Computed values

- theta-Al2O3 [C2/m], Mg on Al's site next to a vacancy of O, charge 0, spin 1/2, on the O site with 3 Al at a mean 1.83 Å and the Al site with 6 O at a mean 1.93 Å, about C1 symmetry, nucleus: Al with 3 O at 1.74 to 1.78 Å, with the most spin: PBEsol on HSE06 geometries (remark: this charge is never the stable one) e²qQ/h of ²⁷Al 8.88 MHz, net spin within the atom's Voronoi cell 0.429 electrons
- wurtzite aluminum nitride [P63mc], Mg_Al-Y_Al pair, charge 0, spin 1/2, about Cs symmetry, nucleus: Al with 4 N at 1.85 to 1.88 Å, 1.87 Å from the atom with the most spin, mean of 2 alike: HSE06 e²qQ/h of ²⁷Al -5.21 MHz, asymmetry of the EFG tensor 0.89, net spin within the atom's Voronoi cell -0.004 electrons, net s-electron spin within the atom's projector augmented-wave sphere -0.003 electrons, spin-up minus spin-down p occupation in the atom's PAW sphere -0.006 electrons, atomic d spin population ρd (PAW sphere) 0.003 electrons